Crystal & Symmetry & Functional & Computed bandgap [eV] \\
\hline
VReO6 & C2 & DFT-HSE06 & 2.99 \\
monoclinic HfCaTl$_{2}$S$_{4}$ & C2/c & DFT-HSE06 & 1.76 \\